Computed values

[a learned potential, on a structure that the potential relaxed and DFT didn't] Re2Pt in Cmcm: volume after relaxation with a machine-learning interatomic potential instead of DFT = 14.54 Å^3/atom, MLFF formation energy E_form of the MLFF-optimised structure without DFT re-optimisation = -0.167 eV/atom, ΔE_MLIP vs. competing phases (MLIP-relaxed, not DFT-relaxed) = 44 meV per atom
[DFT (r2SCAN)] YRhSn in P-62m: magnetization M = 0.0 μB per atom
[DFT (r2SCAN)] RbKCdSiS4 in I-4: D_calc = 3.02 g/cm3
[DFT (r2SCAN)] sodium orthotantalate in C2/m, gap: HSE06, wavelength: 589, thickness: 500: computed Kane energy at the minimum direct band gap = 1.48 eV